At the rev-vdW-DF2 level, Ru(CO)4 adsorbed on Ru/Si-terminated CsCl-type RuSi(110) precovered with 16.5 Ru per nm² (simulation cell of 0.97 nm² in the surface plane) (remark: the program warned about an electronic state; an adsorbed state may be short-lived; it may split as it lands) shows a minimum Ru-Ru bond length between adsorbate and surface of 2.77 angstrom, a nearest-neighbour C_ads–Ru_surf distance of 1.92 angstrom, a nearest-neighbour O_ads–Ru_surf distance of 2.02 angstrom, a largest Ru-C bond length inside the adsorbate of 2.48 angstrom, a largest C-O bond length inside the adsorbate of 1.28 angstrom and an adsorbate Ru–O bond length of 2.29 angstrom.

According to rev-vdW-DF2, Ru(EtCp)2 adsorbed on Ru(10-15) precovered with 5.9 NH per nm² (simulation cell of 1.69 nm² in the surface plane) (remark: the layer rearranges into a higher form than its reference, and a lower one may exist; an adsorbate's ring lies on the surface, and has nearly left its metal; an adsorbed state may be short-lived; the search may have missed a lower arrangement of the layer) has a minimum Ru-Ru bond length between adsorbate and surface of 2.56 angstrom, a nearest-neighbour C_ads–Ru_surf distance of 2.11 angstrom, a r_max(C–C), adsorbate-internal bonds of 1.54 angstrom, a largest Ru-C bond length inside the adsorbate of 2.33 angstrom, an adsorbate Ru–H bond length of 1.83 angstrom and an adsorbate C–H bond length of 1.16 angstrom.

At the rev-vdW-DF2 level, Ru(PF3)4 adsorbed on Al/Ru-terminated RuAl(110) (remark: some starts fell apart, so it may be short-lived) shows a minimum Ru-Ru bond length between adsorbate and surface of 2.74 angstrom, a nearest-neighbour Ru_ads–Al_surf distance of 2.85 angstrom, a nearest-neighbour P_ads–Ru_surf distance of 2.28 angstrom, a nearest-neighbour F_ads–Ru_surf distance of 2.18 angstrom, a largest Ru-P bond length inside the adsorbate of 2.43 angstrom and a largest F-P bond length inside the adsorbate of 1.82 angstrom.